Calculated properties

crystal & symmetry & case & functional & electron band mass [m₀] \\
\hline
tetragonal In$_2$GaP$_3$ & I$\bar{4}$m2 & -1% (110) biaxial strain & DFT-PBEsol & 0.07 \\
GeSi5N8 & Pm & -1.5% biaxial strain in the (001) plane & GFN1-xTB (tight binding) & 0.83 \\
AuBiO2 & P3m1 & - & LAK & 0.70 \\
HfZrSnO6 & P3m1 & at 10 GPa & DFT-PBEsol & 0.73 \\